Simulation summary

r2SCAN predicts that a substitutional Ag impurity at the In site (Ag_In) in rocksalt InP in No. 225 (1 in every 16 substituted) has a cell parameter a of 5.488 Å, an average nearest-neighbor distance at the 6-coordinate dopant site of 2.688 Å and a relative change in volume per atom of -0.242 %.
HSE06 gives a substitutional Al impurity at the Zn site (Al_Zn) (site 4 of 5) in CdZn5Te6 in No. 156 (1 in every 15 substituted) a calculated largest Eg near the Fermi energy of 1.546 eV and a calculated HOMO-LUMO energy gap ΔEHL of 0.000 eV.
HSE06 gives RbAuCdS2 in Pcca a calculated largest Eg near the Fermi energy of 2.962 eV and a calculated HOMO-LUMO energy gap ΔEHL of 2.962 eV. Experiment gives RbAuCdS2 (orthorhombic) a band gap of 2.81 eV.
HSE06 predicts that MgCd2Hg2Te5 (1 0 0) in No. 44 (d_slab = 9.2 Å) has a valence band maximum below the vacuum level of 5.67 eV.
PBEsol predicts that Rb2KRhCl6 (11-20) in No. 164 (d_slab = 10.5 Å) has a calculated minimum direct band gap of 1.440 eV.
HSE06 gives perovskite LiNiH3 a density of states N(E) averaged over approximately EF ± 0.4 eV of 0.131 states/eV per atom.
HSE06 predicts that Cs4Co2SeS3F2 in No. 8 (remark: doubtful) has a conduction-band effective mass of 1.01 m0.
r2SCAN+SOC gives Nb7Rh6 (10-11) in No. 166 (d_slab = 8.9 Å) a density of states N(E) averaged over approximately EF ± 0.2 eV of 1.110 states/eV per atom.
PBEsol gives La6GaSn2 (10-10) in No. 189 (d_slab = 7.1 Å) an electron work function of 2.88 eV.
r2SCAN+SOC gives a neutral Ga vacancy defect (Vac_Ga) (site 2 of 2) in In5Ga3Te8 in No. 139 (32 atoms per supercell) a density of states N(E) averaged over approximately EF ± 0.4 eV of 0.360 states/eV per atom.
r2SCAN predicts that a substitutional Li impurity at the As site (Li_As) in tetragonal Cu3AsS4 (1 in every 4 substituted) has a density of states N(E) averaged over approximately EF ± 0.4 eV of 0.474 states/eV per atom.
HSE06 predicts that Ca2PdAl3 (10-10) in No. 194 (d_slab = 14.5 Å) has a calculated band gap of 0.00 eV.
HISS gives Hf2Ti6C5 in No. 8 a density of states N(E) averaged over approximately EF ± 0.4 eV of 0.334 states/eV per atom.
r2SCAN predicts that Cd2Sn2PAs3 in No. 5 has a cell parameter a of 13.35 Å, a b-axis length of 6.104 Å, a lattice constant c of 6.074 Å, a density ρ of 5.395 g/cm3, a mean nearest-neighbour (NN) spacing of 2.578 Å and an angle β between the conventional lattice vectors a and c of 116.8 deg.
r2SCAN predicts that CaGdLi2Pb2 in No. 12 has a volume per atom of 25.3 A^3/atom.
HSE06 predicts that InGaS2 (0 1 0) in No. 11 (d_slab = 5.5 Å) has a mean nearest-neighbour (NN) spacing of 2.335 Å, a slab thickness between the outermost nuclei of 4.346 Å and a shortest interatomic contact of 2.133 Å.